First-principles data

r2SCAN on HSE06 geometries run on beta-Si3N4 (P6_3/m), Mg-on-Si substitution next to interstitial O, charge -1, spin 1/2, about Cs symmetry finished: total magnesium spin population = 0.01 electrons, total nitrogen spin population = 0.42 electrons, total oxygen spin population = 0.55 electrons, total silicon spin population = 0.02 electrons
HSE06 run on MgO, S-on-O substitution, charge +1, spin 1/2, about D2h symmetry finished: total magnesium spin population = 0.03 electrons, total oxygen spin population = 0.49 electrons, total sulfur spin population = 0.48 electrons